adsorbed atomic nitrogen on N/Ti-terminated TiN(100), supercell area of 1.07 nm² by rev-vdW-DF2 (remark: the surface itself rearranges) → WF at 3.7 per nm² 4.55 eV, average Bader charge per adsorbate at a coverage of 3.7 nm⁻² -0.88 e, WF at 5.6 per nm² 5.01 eV, average Bader charge per adsorbate at a coverage of 5.6 nm⁻² -0.81 e, WF at 7.5 per nm² 5.43 eV, average Bader charge per adsorbate at a coverage of 7.5 nm⁻² -0.78 e
Ir (Fm-3m, #225), unsupported 0.68-nm-thick nanosheet with (110) faces, made, 5 atomic planes, ordered array of 9.5 H adatoms per nm² on the upper surface by RPBE on rescaled r2SCAN geometries (remark: this method missed its lab check on elements' work functions) → average work function of the top and bottom surfaces 5.11 eV
Mo (Im-3m, #229), unsupported 1.34-nm-thick nanosheet with (110) faces, made, 6-layer slab by RPBE on rescaled r2SCAN geometries (remark: this method missed its lab check on elements' work functions) → WF 4.40 eV
clean Ru(0001) surface, full inhibitor layer of trimethoxy(propyl)silane (bound by Si(nPr)(OMe)3 → SiC6H15O3* + ½ H2), lateral cell area 1.57 nm², 1.9 molecules per square nanometre by r2SCAN+rVV10 → E_vac − EF 2.79 eV
one aluminum atom on free-standing graphene with a single carbon vacancy whose 3 rim atoms are replaced by nitrogen, adatom at its adsorption site, supercell with 71 sheet atoms by r2SCAN+rVV10 → work function of the atom-bearing side 3.65 eV
layer of Zn adatoms on the (111) surface of Ni, supercell area of 0.85 nm² by rev-vdW-DF2 → WF at 1.2 per nm² 4.83 eV, average Bader charge per adsorbate at a coverage of 1.2 nm⁻² 0.24 e, WF at 11.8 per nm² 4.64 eV, average Bader charge per adsorbate at a coverage of 11.8 nm⁻² 0.11 e, WF at 14.2 per nm² 4.71 eV, average Bader charge per adsorbate at a coverage of 14.2 nm⁻² 0.10 e
initially bare cubic TaN(100), after replacing 1.3 N per nm² by O, 0.77 nm² supercell by RPBE//r2SCAN+rVV10 (remark: a rebuilt layer, which a real surface needn't reach; r2SCAN+rVV10's magnetism here may be an artefact; the starting surface has a lower form) → φ 3.76 eV, shift in work function (ΔΦ) caused by the surface modification 0.81 eV
pseudomorphic Ti film on Pd(100), coverage of 1 monolayer by r2SCAN+rVV10 (remark: the slab's magnetism may be an artefact) → work function (WF) 3.86 eV, shortest interfacial bond length to substrate Pd 2.65 Å, average Bader charge of the first-layer atoms 0.76 e, absolute value of the Hirshfeld-projected spin moment per atom, top layer 1.72 Bohr magnetons, d-band center of the top layer relative to the Fermi level 0.87 eV
NH2-covered Si-terminated CoSi2(111), supercell area of 1.12 nm² by rev-vdW-DF2 → WF at 8.1 per nm² 2.82 eV, average Bader charge per adsorbate at a coverage of 8.1 nm⁻² -0.70 e
pseudomorphic Os overlayer on single-layer WS2, 2 monolayers by r2SCAN+rVV10 → work function (WF) 4.96 eV, shortest interfacial bond length to substrate S 2.32 Å, average Bader charge of the first-layer atoms 0.18 e, absolute value of the Hirshfeld-projected spin moment per atom, top layer 0.00 Bohr magnetons, d-band center of the top layer relative to the Fermi level -1.58 eV
one Nb atom on free-standing monolayer 1H-NbS2 with two S vacancies, one in each face and as close as they can be, where it lands, in a periodic sheet of 46 atoms by rev-vdW-DF2 → work function of the atom-bearing side 5.78 eV
AlIr (Pm-3m, #221), free-standing [100] NW (diameter 0.83 nm), 12-atom Al6Ir6 repeat unit by PBEsol on rescaled r2SCAN geometries (remark: this method missed its lab check on elements' work functions) → WF 4.55 eV
ScAl3 (Pm-3m, #221), free-standing [110] NW (diameter 0.78 nm), 16-atom Al12Sc4 repeat unit by RPBE on rescaled r2SCAN geometries (remark: this method missed its lab check on elements' work functions) → WF 3.68 eV
clean W(110) surface, inhibitor layer of butanethiol (bound by BuSH → C4H9* + S* + ½ H2), lateral cell area 1.48 nm², 0.7 molecules per square nanometre by r2SCAN+rVV10 (remark: the first product reacted further; this form may be reached only by further steps) → E_vac − EF 4.35 eV
an adlayer of N(CH3)2 on Sc/Si-terminated ScSi(010) (axes c < a < b), 1.16 nm² cell by rev-vdW-DF2 (remark: the surface itself rearranges; a forced packing, past saturation; the program warned about an electronic state) → WF at 6.9 per nm² 3.34 eV, average Bader charge per adsorbate at a coverage of 6.9 nm⁻² -0.64 e
pseudomorphic Co film on Rh(100), 3 monolayers by r2SCAN+rVV10 → work function (WF) 4.15 eV, shortest interfacial bond length to substrate Rh 2.56 Å, average Bader charge of the first-layer atoms 0.17 e, absolute value of the Hirshfeld-projected spin moment per atom, top layer 2.01 Bohr magnetons, d-band center of the top layer relative to the Fermi level -1.80 eV
(110) facet of RhAl, Al/Rh-terminated, with adsorbed NO, supercell area of 1.01 nm² by rev-vdW-DF2 (remark: lies above a mixture of thinner and denser layers in rev-vdW-DF2) → WF at 8.9 per nm² 5.76 eV, average Bader charge per adsorbate at a coverage of 8.9 nm⁻² -0.72 e, WF at 9.9 per nm² 5.80 eV, average Bader charge per adsorbate at a coverage of 9.9 nm⁻² -0.65 e
Al(CH3)/Pt(111), supercell area of 1.29 nm² by rev-vdW-DF2 (remark: the surface itself rearranges; a forced packing, past saturation) → WF at 10.9 per nm² 4.28 eV, average Bader charge per adsorbate at a coverage of 10.9 nm⁻² 1.39 e
CH3O/Co(0001), supercell area of 0.85 nm² by rev-vdW-DF2 → WF at 4.7 per nm² 3.36 eV, average Bader charge per adsorbate at a coverage of 4.7 nm⁻² -0.58 e, WF at 5.9 per nm² 3.16 eV, average Bader charge per adsorbate at a coverage of 5.9 nm⁻² -0.59 e, WF at 7.1 per nm² 2.98 eV, average Bader charge per adsorbate at a coverage of 7.1 nm⁻² -0.59 e
pseudomorphic Ru on Ni(111), 3 monolayers by r2SCAN+rVV10 → work function (WF) 5.35 eV, shortest interfacial bond length to substrate Ni 2.59 Å, average Bader charge of the first-layer atoms -0.02 e, absolute value of the Hirshfeld-projected spin moment per atom, top layer 0.05 Bohr magnetons, d-band center of the top layer relative to the Fermi level -1.95 eV
Cu(111) + 18.2 N/nm² (adsorbed on the bare surface), 0.66 nm² supercell by RPBE//r2SCAN+rVV10 (remark: a rebuilt layer, which a real surface needn't reach; r2SCAN+rVV10 missed its lab check on level shifts) → φ 4.55 eV, shift in work function (ΔΦ) caused by the surface modification -0.11 eV
pseudomorphic Fe on bare TiN(111), ending in Ti, 3 monolayers by r2SCAN+rVV10 (remark: the slab's magnetism may be an artefact) → work function (WF) 4.06 eV, shortest interfacial bond length to substrate Ti 2.72 Å, average Bader charge of the first-layer atoms -0.44 e, absolute value of the Hirshfeld-projected spin moment per atom, top layer 3.21 Bohr magnetons, d-band center of the top layer relative to the Fermi level -1.28 eV
RuSi (Pm-3m, #221), free-standing [100] NW (diameter 0.93 nm), 16-atom Ru8Si8 repeat unit by DFT-r2SCAN (remark: this method missed its lab check on elements' work functions; magnetic here, unlike the bulk, perhaps spuriously) → WF 4.52 eV
NiAl (Pm-3m), free-standing 1.29 nm diameter [100] nanowire, 32 atoms per repeat, as Al16Ni16 by DFT-r2SCAN (remark: this method missed its lab check on elements' work functions) → WF 4.41 eV
Rh (Fm-3m, #225), unsupported 0.38-nm-thick nanosheet with (100) faces, made, 2-layer slab by RPBE on rescaled r2SCAN geometries (remark: this method missed its lab check on elements' work functions) → WF 4.90 eV
initially bare Pd(111), after adsorbing 5.1 H per nm², 0.79 nm² cell by RPBE//r2SCAN+rVV10 (remark: its electronic state is in doubt; r2SCAN+rVV10 missed its lab check on level shifts; r2SCAN+rVV10's magnetism here may be an artefact) → φ 5.14 eV, shift in work function (ΔΦ) caused by the surface modification 0.11 eV
isolated Ti atom on unsupported graphene with a 21.8° tilt GB made up of five- and seven-membered rings, adatom at its adsorption site, supercell with 96 sheet atoms by r2SCAN+rVV10 → work function of the atom-bearing side 3.74 eV
single-atom Sb on a free-standing graphene monolayer with a C divacancy, adatom at its adsorption site, supercell with 70 sheet atoms by r2SCAN+rVV10 → work function of the atom-bearing side 4.53 eV
TiSi (Pnma), free-standing 1.3 nm thick (100) film, 16 atomic layers, both faces Ti-terminated and cut 0.86 Å above the next Si layer by DFT-r2SCAN (remark: this method missed its lab check on elements' work functions) → WF 2.88 eV
NbAs (I4_1md, #109), unsupported 0.69-nm-thick nanosheet with (100) faces, made, 4 atomic planes, ordered array of 2.4 H adatoms per nm² on the upper surface by DFT-r2SCAN (remark: this method missed its lab check on elements' work functions) → average work function of the top and bottom surfaces 4.55 eV
NiSi (Pnma, #62), unsupported 3.06-nm-thick nanosheet with (001) faces, made, 44 atomic layers thick, Si surface and Ni subsurface layers on each side, 0.59 Å apart before relaxation by PBEsol on rescaled r2SCAN geometries (remark: this method missed its lab check on elements' work functions) → WF 4.55 eV
Os (P63/mmc), free-standing 0.96 nm diameter [2-1-10] nanowire, 14 atoms per repeat by PBEsol on rescaled r2SCAN geometries (remark: this method missed its lab check on elements' work functions) → WF 5.05 eV